At the GW (G0W0 from r²SCAN) level, coesite (SiO2) (C2/c) (+2% biaxial strain in the (100) plane) shows a computed bandgap energy of 8.82 eV. In the lab, unstrained SiO2 (hexagonal, P3121) shows a band gap of 8.9 eV (direct).